Calculated properties

MgZnO2 (Pmc21) with Sb on 12.5% of the Mg sites (2.6×10²¹ cm⁻³), ordered alloy, periodic array of neutral dopants, at the undoped r2SCAN lattice, site symmetry m, no spin-orbit coupling
functional: DFT (r2SCAN)
remark: not checked against measurements; the host is distorted throughout the cell; another form is close in energy, and other methods may prefer it
mean energy of the majority-spin Sb p level in the conduction band (above the valence band edge): 4.65 eV
bottom of the majority-spin Sb p level in the conduction band (above the valence band edge): 3.56 eV
top of the majority-spin Sb p level in the conduction band (above the valence band edge): 6.03 eV
filling of the majority-spin Sb p level in the conduction band: 0.0 %
share on Sb of the majority-spin Sb p level in the conduction band: 36 %